Formula & Symmetry & System & Functional & Remark & Substitutional energy [eV] \\
\hline
trigonal Zn6SSe5 & P3m1, No. 156 & phosphorus dopant on a sulfur site (P_S), 1 in 4 & DFT (PBEsol) & - & 2.18 \\
K3ClI2 & P-3m1 & S substituting for I, 1 in 8 & PET-OMat-S (machine-learned potential) & - & 2.21 \\
monoclinic Zr3Ge3N8 & C2, No. 5 & aluminum dopant on a germanium site (Al_Ge) (site 2 of 2), 1 in 6 & r2SCAN meta-GGA & - & -1.41 \\
Ga3AlAs3Sb & Pmm2 & Si substituting for As (site 1 of 3), 1 in 12 & DFT (PBEsol) & - & 1.38 \\
monoclinic Sn3PtSe8 & P2/m, No. 10 & gallium dopant on a tin site (Ga_Sn) (site 3 of 3), 1 in 6 & r²SCAN+rVV10 & doubtful: it includes the strain energy of another functional's geometry & 0.53 \\
6H-silicon carbide & P63mc, No. 186 & boron dopant on a carbon site (B_C) (site 2 of 3), 1 in 24 & WC & doubtful: it includes the strain energy of another functional's geometry & 2.10 \\
tetragonal B2SbAs & P-4m2, No. 115 & germanium dopant on an antimony site (Ge_Sb), 1 in 8 & DFT (PBE) & doubtful & -0.27 \\
trigonal ordered GaSe0.75S0.25 & P3m1, No. 156 & germanium dopant on a gallium site (Ge_Ga) (site 1 of 4), 1 in 16 & PBE+D3(BJ) & doubtful & 1.59 \\